Computed values

We ran r2SCAN on α-molybdenum(VI) oxide and found that its B0 is 42 GPa.
When the (10-14) surface of AgTe3 (R-3m) is calculated with r2SCAN, the electron work function is 4.72 eV.
We ran Boltzmann equation in r²SCAN+U on NiGe2SiO7 (P1) (temperature: 300) and found that its r2SCAN+U BTE mode-averaged phonon linewidth normalized by frequency at 300 K is 1.18 % and its wave-like tunneling fraction of the lattice thermal conductivity at 300 K from the Boltzmann transport equation with r2SCAN+U is 2.03 %.
We ran r²SCAN+rVV10 on Mg2Pd3O8 (C2/m) and found that its mass per unit volume is 5.68 g/cm^3, its decomposition energy ΔEd (compound minus competing phases) is 34 meV atom⁻¹ and its cohesion energy is 4.34 eV/atom.